DFT results

The (110) surface of LaTaO4 [Cmc21] (7.6 Å film) was studied in HSE06, where its mean nearest-neighbour (NN) spacing equals 1.977 Å, its slab thickness between the outermost nuclei equals 7.042 Å and its minimum interatomic distance equals 1.817 Å.
The (101) facet of HgGa2Po4 [No. 121] (5.5 Å thick) was studied in r2SCAN, where its mean nearest-neighbour (NN) spacing equals 2.673 Å, its slab thickness between the outermost nuclei equals 4.697 Å and its minimum interatomic distance equals 2.589 Å.
Within r2SCAN, the (001) facet of Nb6Mo5Ru [No. 71] (13.5 Å thick) is found to have a mean nearest-neighbour (NN) spacing of 2.727 Å, a slab thickness between the outermost nuclei of 11.20 Å and a minimum interatomic distance of 2.696 Å.
Within r2SCAN, the (100) facet of Nb2Fe [No. 140] (12.0 Å thick) is found to have a mean nearest-neighbour (NN) spacing of 2.496 Å, a slab thickness between the outermost nuclei of 10.64 Å and a minimum interatomic distance of 2.366 Å.
The (001) surface of CrPd2Au6 [C2/m] (12.1 Å film) was studied in r2SCAN (remark: not the ground state), where its mean nearest-neighbour (NN) spacing equals 2.799 Å, its slab thickness between the outermost nuclei equals 10.16 Å and its minimum interatomic distance equals 2.759 Å.
An isolated sheet of WMoSe2Te2 [No. 12] (2 monolayers) was studied in HSE06+D3, where its mean nearest-neighbour (NN) spacing equals 2.576 Å, its vertical height h between the lowest and highest atoms equals 10.15 Å and its average layer-to-layer distance equals 6.603 Å.
The (110) facet of In6GaBi2 [No. 12] (9.3 Å thick) was studied in r2SCAN, where its mean nearest-neighbour (NN) spacing equals 2.963 Å, its slab thickness between the outermost nuclei equals 7.985 Å and its minimum interatomic distance equals 2.856 Å.
Within HSE06, the (100) facet of Sr2CdAs2 [No. 36] (6.6 Å thick) is found to have a mean nearest-neighbour (NN) spacing of 2.808 Å, a slab thickness between the outermost nuclei of 5.053 Å and a minimum interatomic distance of 2.590 Å.
Within HSE06, the (010) facet of MgZn2Se2Te [No. 8] (4.2 Å thick) is found to have a mean nearest-neighbour (NN) spacing of 2.442 Å, a slab thickness between the outermost nuclei of 3.019 Å and a minimum interatomic distance of 2.380 Å.
A sheet of ZrTiSe2Te2 [P2/m] (3 layers) was studied in r2SCAN+D3(BJ), where its mean nearest-neighbour (NN) spacing equals 2.663 Å, its vertical height h between the lowest and highest atoms equals 16.60 Å and its average layer-to-layer distance equals 6.509 Å.
Within r2SCAN, the (010) facet of Mo2AsS2 [No. 11] (7.9 Å thick) is found to have a mean nearest-neighbour (NN) spacing of 2.356 Å, a slab thickness between the outermost nuclei of 7.372 Å and a minimum interatomic distance of 2.269 Å.
Within r2SCAN, the (001) facet of PdCuSn [No. 139] (20.3 Å thick) is found to have a mean nearest-neighbour (NN) spacing of 2.662 Å, a slab thickness between the outermost nuclei of 17.60 Å and a minimum interatomic distance of 2.620 Å.
Within PBEsol, the (100) surface of Pb2SnS3 [Pmmn] (12.4 Å film) is found to have a mean nearest-neighbour (NN) spacing of 2.686 Å, a slab thickness between the outermost nuclei of 10.56 Å and a minimum interatomic distance of 2.601 Å.
The (010) facet of Cs2TiF4Cl2 [No. 12] (6.9 Å thick) was studied in PBEsol, where its mean nearest-neighbour (NN) spacing equals 2.253 Å, its slab thickness between the outermost nuclei equals 5.380 Å and its minimum interatomic distance equals 1.846 Å.
Within HSE06, the (100) facet of AuTlS2 [No. 127] (7.4 Å thick) is found to have a mean nearest-neighbour (NN) spacing of 2.575 Å, a slab thickness between the outermost nuclei of 5.977 Å and a minimum interatomic distance of 2.346 Å.
Within HSE06, the (11-20) surface of In3Al2Sb5 [R3m] (6.8 Å film) is found to have a mean nearest-neighbour (NN) spacing of 2.725 Å, a slab thickness between the outermost nuclei of 5.209 Å and a minimum interatomic distance of 2.641 Å.
A (110) film of IrRhZnSn (about 9 Å thick, with Pt for the outermost Ir) was studied in PBEsol, where its mean nearest-neighbour (NN) spacing equals 2.632 Å, its vertical height h between the lowest and highest atoms equals 7.110 Å and its first-neighbor distance from a substitutional site to the film's host atoms equals 2.595 Å.
The (001) facet of Hf2Zr2C3 [No. 2] (5.6 Å thick) was studied in r2SCAN, where its mean nearest-neighbour (NN) spacing equals 2.226 Å, its slab thickness between the outermost nuclei equals 3.910 Å and its minimum interatomic distance equals 2.213 Å.
Within r2SCAN+D3(BJ), an isolated sheet of Sn2Se3 (tin sesquiselenide) [No. 164] (1-layer slab) is found to have a mean nearest-neighbour (NN) spacing of 2.772 Å, a vertical height h between the lowest and highest atoms of 6.538 Å and a cell parameter a of 3.990 Å.
The (110) surface of Ba8Pt3Pd2 [C2/m] (15.3 Å film) was studied in r2SCAN, where its mean nearest-neighbour (NN) spacing equals 3.077 Å, its slab thickness between the outermost nuclei equals 13.55 Å and its minimum interatomic distance equals 2.989 Å.
The (110) facet of RuFe2Al3 [No. 123] (8.2 Å thick) was studied in PBEsol, where its mean nearest-neighbour (NN) spacing equals 2.479 Å, its slab thickness between the outermost nuclei equals 6.740 Å and its minimum interatomic distance equals 2.438 Å.
Within r2SCAN, the (10-10) facet of Cs5CuBi2 [No. 166] (9.3 Å thick) is found to have a mean nearest-neighbour (NN) spacing of 3.273 Å, a slab thickness between the outermost nuclei of 10.23 Å and a minimum interatomic distance of 2.488 Å.
Within HSE06, the (100) facet of Cd2ZnSeTe2 [No. 36] (19.8 Å thick) is found to have a mean nearest-neighbour (NN) spacing of 2.614 Å, a slab thickness between the outermost nuclei of 18.01 Å and a minimum interatomic distance of 2.482 Å.
The (100) facet of AgCu3 [No. 129] (8.2 Å thick) was studied in r2SCAN, where its mean nearest-neighbour (NN) spacing equals 2.496 Å, its slab thickness between the outermost nuclei equals 6.877 Å and its minimum interatomic distance equals 2.412 Å.
Within r2SCAN, the (110) surface of Cs2PtF6 [Fm-3m] (9.5 Å film) is found to have a mean nearest-neighbour (NN) spacing of 2.208 Å, a slab thickness between the outermost nuclei of 8.920 Å and a minimum interatomic distance of 1.948 Å.
Within r2SCAN, the (100) facet of HfZrBi [No. 107] (11.2 Å thick) is found to have a mean nearest-neighbour (NN) spacing of 3.085 Å, a slab thickness between the outermost nuclei of 9.634 Å and a minimum interatomic distance of 3.050 Å.
Within PBEsol, the (010) surface of La3Pt4Ge2 [C2/m] (8.6 Å film) is found to have a mean nearest-neighbour (NN) spacing of 2.614 Å, a slab thickness between the outermost nuclei of 7.076 Å and a minimum interatomic distance of 2.434 Å.
Within r2SCAN, the (010) facet of In4GaAs3Sb2 [No. 8] (8.7 Å thick) is found to have a mean nearest-neighbour (NN) spacing of 2.602 Å, a slab thickness between the outermost nuclei of 7.540 Å and a minimum interatomic distance of 2.431 Å.
The (110) facet of Sc2RuZn2 [No. 139] (9.1 Å thick) was studied in r2SCAN, where its mean nearest-neighbour (NN) spacing equals 2.658 Å, its slab thickness between the outermost nuclei equals 7.017 Å and its minimum interatomic distance equals 2.598 Å.
Within r2SCAN, the (110) facet of Y3Sc7 [No. 12] (9.0 Å thick) is found to have a mean nearest-neighbour (NN) spacing of 3.165 Å, a slab thickness between the outermost nuclei of 7.806 Å and a minimum interatomic distance of 3.101 Å.
Within r2SCAN, the (101) facet of ScMn2Ga4 [No. 139] (4.0 Å thick) is found to have a mean nearest-neighbour (NN) spacing of 2.573 Å, a slab thickness between the outermost nuclei of 2.449 Å and a minimum interatomic distance of 2.468 Å.
The (010) surface of PtNi3Si4 [P21/m] (6.8 Å film) was studied in r2SCAN, where its mean nearest-neighbour (NN) spacing equals 2.287 Å, its slab thickness between the outermost nuclei equals 5.427 Å and its minimum interatomic distance equals 2.239 Å.